First-principles data

| compound | space group | system | method | electron effective mass [m_0] |
|---|---|---|---|---|
| baddeleyite-type NbNO | - | -1.5% biaxial strain in the (001) plane | DFT (PBEsol) | 0.82 |
| In<sub>4</sub>Se<sub>3</sub>S | P3m1 | P3m1 order with 0% unlike pairs | PBE+D3(BJ) | 0.08 |